First-principles data

Formula; Space group; Functional; Remark; Result
WAl3; Pm-3m; HSE; doubtful: the k-mesh, or the interpolation on it, may be too coarse; "N(E) within ~0.2 eV of EF 0.638 states/eV per atom; average Fermi velocity 4.553 10⁵ m/s"
Ta3W2Ru; P4/mmm; HSEsol; -; average volume per atom 16.1 Å3/atom